Simulation summary

According to r2SCAN, AlCoTi in P63/mmc, No. 194 has an absorption of a small sphere in water (400 to 700 nm) of 10 μm²/μm³ and an absorption of a small sphere in water (700 to 1350 nm) of 3.3 μm²/μm³.
At the r2SCAN level, ZnPt6Ba2As in C2/m, No. 12 shows an absorption of a small sphere in water (400 to 700 nm) of 15 μm²/μm³ and an absorption of a small sphere in water (700 to 1350 nm) of 5.7 μm²/μm³.